DFT results

Within the study of adsorption in HSE06 (starting from r2SCAN+rVV10's structures), CoRh2S4 (100) (space group C2/m, monoclinic) is found to have a H adsorption energy (HSE06) of -1.01 eV, a S adsorption energy (HSE06) of -0.73 eV and an E_ads(H) − E_ads(S) (HSE06) of -0.28 eV.